## an adlayer of NH on Si-terminated Mo5Si3(110), 1.01 nm² cell
RPBE//rev-vdW-DF2 results
remark: not checked against measurements; the surface itself rearranges; at best metastable in rev-vdW-DF2; lies above a mixture of thinner and denser layers in rev-vdW-DF2
mean formation energy per adsorbate (17.9 per nm², against NH3(g) and H2(g)): 0.57 eV

## nickel disilicide (NiSi2) (space group Fm-3m), N substituting for Ni in an off-center position
RPBE results
remark: not checked against measurements; the real crystal may never be dilute in its defects
formation energy relative to that of N's most stable site (extreme Ni-rich limit, where a native defect costs no energy): 0.34 eV
formation energy relative to that of N's most stable site (extreme Si-rich limit, where a native defect costs no energy): 0.00 eV
formation energy relative to that of N's most stable site (chemical potentials midway between their two extremes): 0.00 eV

## amorphous Ga2O3 (a-Ga2O3), Ga atom (bonded to 4 O; 3.91 Å from the defect) at interstitial H (charge +1; as a hydroxyl; nearest metals Ga at 2.4 Å, Ga at 2.5 Å, Ga at 2.6 Å, Ga at 2.6 Å and Ga at 2.7 Å)
r2SCAN results
remark: not checked against measurements; a learned potential made the glass; without the cell's charged background, about 0.2 eV higher per unit of positive charge; with the core hole its sign may differ
initial-state Ga 1s binding-energy shift (relative to its element's mean in the defect-free film): 0.07 eV
initial-state Ga 1s binding-energy shift (relative to the same atom without the defect): 0.02 eV

## individual tin atom on a bare (0001)-oriented alpha-Al2O3 substrate, unreacted on the surface
PBEsol results
remark: the same calculation in r2SCAN+rVV10 missed its lab check; the program warned about an electronic state
binding energy against the free atom (positive if bound): 2.01 eV

## polar orthorhombic (Pca21) HfO2 with Al on 6.25% of the cation sites, Ti on 3.12% of the cation sites and compensating vacancies on 1.56% of the O sites, stress-free, one quasi-random Hf29Al2TiO63 cell, uniform polarization reversal through the tetragonal structure
r2SCAN results
remark: the same calculation in r2SCAN+rVV10 missed its lab check; the tetragonal structure is distorted; real films switch at far lower fields
intrinsic coercive field from the path's steepest slope (forward): 19.9 MV/cm
intrinsic coercive field from the path's steepest slope (backward): 7.7 MV/cm

## O vacancy in amorphous In–Ga–O with a cation ratio In:Ga of 1:2, 180-atom model no. 6
HSE06 (relaxed in HSE06) results
remark: a learned potential made the glass; not checked against measurements; corrected for the glass's own relaxation
long-range migration barrier from the deepest site (charge +2): 1.63 eV

## (2×1) oxygen-covered Mo(110) surface (½ ML in threefold sites), inhibitor layer of butanethiol (bound by BuSH → C4H9S* + ½ H2), 1.82 nm² of surface per supercell
RPBE//r2SCAN+rVV10 results
remark: r2SCAN+rVV10 missed its lab check on layers' densities and losses
reaction energy per added molecule (from 0 to 0.6 per nm²): -0.76 eV
reaction energy per added molecule (from 0.6 to 1.1 per nm²): -0.60 eV
reaction energy per added molecule (from 1.1 to 1.7 per nm²): -0.58 eV
reaction energy per added molecule (from 1.7 to 2.2 per nm²): -0.39 eV
reaction energy per added molecule (from 2.2 to 2.8 per nm²): -0.47 eV
reaction energy per added molecule (from 2.8 to 3.3 per nm²): 0.01 eV

## cobalt disilicide (CoSi2), type-B ledge (close-packed, with a triangular microfacet as its riser) on the (111)-oriented surface, fluorite structure, unreconstructed, terrace ending in a whole Si-Co-Si layer, one layer high, from the vicinal (221) surface with terraces 10.8 Å wide, second lowest-energy edge termination in PBEsol at midway chemical potentials, whose least coordinated atom is Si with 4 neighbours, with 1 more Si atom per period than the crystal and its terraces would have, mean over the Si atoms with 7 neighbours within 2.76 Å
PBEsol results
outward displacement from the bulk site (normal to the vicinal surface): -0.03 Å
mean change in its bond lengths from the bulk: -0.8 %

## polar orthorhombic (Pca21) ZrO2 with Mg on 6.25% of the cation sites and compensating vacancies on 3.12% of the O sites, (111) film at 0% biaxial strain, one quasi-random Zr30Mg2O62 cell
r2SCAN+rVV10 results
remark: not checked against measurements; linear only in small fields
mean static permittivity (at fixed strain): 30.1
static permittivity normal to the film (at fixed strain): 31.4
static permittivity along the long axis a (at fixed strain): 20.6
static permittivity along b (at fixed strain): 26.1
static permittivity along the polar axis c (at fixed strain): 43.6

## wurtzite BeO (space group P63mc), Hf on Be's site, charge +2, no free-carrier scattering, 1e20 defects/cm³
r2SCAN + T-matrix and Boltzmann transport results
remark: this method missed its lab check on dopants that give free carriers; the defect's scattering is probably a little low; rough, as an atom is too loosely held to be harmonic
mean phonon-defect scattering rate (3 THz): 1300 ns⁻¹
mean phonon-defect scattering rate (4 THz): 150 ns⁻¹
mean phonon-defect scattering rate (6 THz): 83 ns⁻¹
mean phonon-defect scattering rate (8 THz): 95 ns⁻¹
mean phonon-defect scattering rate (12 THz): 120 ns⁻¹
mean phonon-defect scattering rate (16 THz): 160 ns⁻¹

## the reaction AlH(CH3)2* → Al(CH3)2* + H* on Al-terminated RuAl(100)
harmonic transition-state theory on r2SCAN+rVV10//rev-vdW-DF2 results
remark: the same calculation in rev-vdW-DF2 missed its lab check on barriers
log10 of the forward rate constant in s⁻¹ (200 °C): 0.8
log10 of the forward rate constant in s⁻¹ (300 °C): 3.1
log10 of the forward rate constant in s⁻¹ (400 °C): 4.7
log10 of the backward rate constant in s⁻¹ (300 °C, per site at unit coverages): 11.4
log10 of the reaction probability per collision from the gas (300 °C): 0.0

## indium gallium zinc oxide (ZnInGaO4) (space group R3m), hydrogen interstitial defect, ordered host, defect in charge state +1
r2SCAN results
remark: rough, as an atom is too loosely held to be harmonic
stretching force constant between H and O (the nearest O): 45.5 eV/Å²
stretching force constant between H and Zn (the 3 nearest Zn): 2.2 eV/Å²
stretching force constant between H and O (the 2nd to 4th nearest O): -0.5 eV/Å²
stretching force constant between H and In (the nearest In): 1.7 eV/Å²

## elementary step SiH2OH* + * → SiHOH* + H* on W(110)
harmonic transition-state theory on RPBE//rev-vdW-DF2 results
log10 of the backward rate constant in s⁻¹ (300 °C, per site at unit coverages): 8.9

## one Li atom on a free-standing pristine HfSe2 monolayer with the octahedral 1T structure
rev-vdW-DF2 on r2SCAN+rVV10 geometries results
remark: not checked against measurements; may not be converged
barrier to pass through the sheet from where it lands: 2.97 eV

## m-HfO2(010) between two W(110) contacts (5.6 extra O/nm²), N on O's site (1.7 Å into the monoclinic HfO2(010) from the electrode's outer plane; nearest its centre are N at 0.0 Å, W at 2.0 Å and W at 2.1 Å) in a stack
PBEsol on r2SCAN geometries results
remark: atoms' shifts narrowly missed their lab check; one small model of the interface
initial-state O 1s binding-energy shift caused by the defect (one atom 2.9 Å from the defect's centre, the 2nd highest in value of 3 sorts there): -0.01 eV
initial-state O 1s binding-energy shift caused by the defect (one atom 2.9 Å from the defect's centre, the highest in value of 3 sorts there): 0.06 eV
initial-state W 4f binding-energy shift caused by the defect (one atom 3.1 Å from the defect's centre): 0.08 eV
initial-state W 4f binding-energy shift caused by the defect (one atom 3.3 Å from the defect's centre): 0.02 eV
initial-state O 1s binding-energy shift caused by the defect (one atom 3.5 Å from the defect's centre): -0.08 eV
initial-state W 4f binding-energy shift caused by the defect (one atom 3.7 Å from the defect's centre): -0.02 eV

## otherwise H-passivated Si(001)-2×1 surface, reaction Cl* + H* → HCl(g) (recombinative desorption) at the two atoms of one dimer (Si-Cl and C-H), slab model with a 2.36 nm² lateral cell
transition-state theory on ωB97M-V//r2SCAN+rVV10 results
remark: r2SCAN+rVV10 missed its lab check on barriers; a lower path may exist; the products lie above the transition state
log10 of the rate constant of crossing the barrier in s⁻¹ (400 °C): -8.9
log10 of the rate constant of crossing the barrier in s⁻¹ (600 °C): -3.6
log10 of the rate constant of crossing the barrier in s⁻¹ (800 °C): -0.3
log10 of the rate constant of crossing the barrier in s⁻¹ (1000 °C): 2.0